{"formula": "ZnCd₅SSe₅", "sg": "Pm", "case": "Zn_Cd× (site 5 of 5), supercell size: 24 atoms, reference: pure elements", "xc": "DFT (r2SCAN)", "remark": "doubtful: it includes the strain energy of another functional's geometry", "energy of formation [eV]": -0.05}
{"formula": "HgCdMg₂Te₄", "sg": "Pm", "case": "V_Mg× (site 1 of 2), supercell size: 32 atoms, reference: pure elements", "xc": "DFT-PBEsol", "remark": "doubtful", "energy of formation [eV]": 3.49}
{"formula": "PbSi₄C₅", "sg": "I4̄", "case": "V_Si×, supercell size: 30 atoms, reference: pure elements", "xc": "PET-OMat-S+D3(BJ) (machine-learned potential)", "energy of formation [eV]": 7.82}
{"formula": "ZnMgO₂", "sg": "R3̄m", "case": "V_Zn×, -1.6% biaxial strain in the (0001) plane (cubic {111}), 28-atom supercell, referenced to the pure elements", "xc": "DFT-PBEsol", "remark": "doubtful: it includes the strain energy of another functional's geometry", "energy of formation [eV]": 4.99}
{"formula": "ZrHfSi₂O₈", "sg": "I4̄m2", "case": "Oᵢ×, supercell size: 36 atoms, reference: pure elements", "xc": "DFT-PBEsol", "energy of formation [eV]": 2.04}
{"formula": "trichromium silicide", "sg": "Pm3̄n", "case": "Cr_Si×, Si-rich case, periodic cell with 32 atoms", "xc": "DFT (LDA)", "remark": "doubtful: it includes the strain energy of another functional's geometry", "energy of formation [eV]": 2.82}
{"formula": "HfGe5N8", "sg": "I-4", "case": "neutral H interstitial, 28-atom cell, from the pure elements", "xc": "MACE-MPA-0 (machine-learned potential)", "energy of formation [eV]": -0.25}
{"formula": "cristobalite-type BPO4", "sg": "I-4", "case": "neutral Li interstitial, 30-atom cell, from the pure elements", "xc": "DFT-PBEsol", "energy of formation [eV]": 2.30}